Computed values

According to DFT-r2SCAN, LaYGaGe (C2) has a mean atomic volume of 25.5 Å^3/atom.